Q: What does LAK on r2SCAN geometries give for an O atom (bonded to 3 In and 1 Zn at 2.11 to 2.49 Å) in a-InGaZnO₄ model prepared by cooling at 3 K/ps (defect-free, melt-quenched sample 5) (remark: such values missed their lab check; a learned potential made the glass)?
A: The C_Q (e²qQ/h) of ¹⁷O is 4.69 MHz.